Measurements on BP (F-43m) find a thermal conductivity of 540 W/(m K). We ran PET-OMat-S (machine-learned potential) on zinc-blende BP (space group F-43m) and found that its average κ_L at 300 K is 416.8 W/(m K) and its isotopically pure lattice thermal conductivity κ_pure at 300 K, averaged over x, y and z is 465.6 W/(m K).